formula & space group & system & theory & calculated E$_{g}$ [eV] & experiment \\
\hline
Sr2AgAs & R-3m & - & HSE & 1.02 & - \\
aluminum antimonide AlSb & - & at 3 GPa & GGA-PBEsol & 1.05 & AlSb (F-43m) at ambient pressure: band gap = 1.62 eV (300 K) \\
Ni$_{6}$In$_{5}$Sn intermetallic & R32 & +1.5% shear strain between [0001] and [1-100] & HSE03 & 0.00 & - \\
orthorhombic tridymite (SiO2) & C2221 & +1% biaxial strain in the (100) plane & GLLB-SC & 10.06 & unstrained SiO2 (amorphous, fused silica): band gap = 8.9 eV \\
calcium zinc silicide CaZnSi & Imma & - & rVV10 & 0.00 & - \\
calcium scandium titanium oxide CaSc$_{2}$TiO$_{6}$ & R$\bar{3}$ & - & BLYP & 3.40 & - \\
zinc-blende ZnS & F-43m & - & LDA+U & 2.91 & band gap = 3.68 eV (zinc blende, direct, bulk) \\
silver sodium lanthanum iodide AgNa$_{2}$LaI$_{6}$ & R3 & - & DD-RSH-CAM & 4.71 & - \\